{"formula": "AgHgN", "sg": "P-6m2", "xc": "LDA", "lowest Γ-point phonon frequency excluding acoustic modes (imaginary reported as negative) [cm^-1]": 49.23}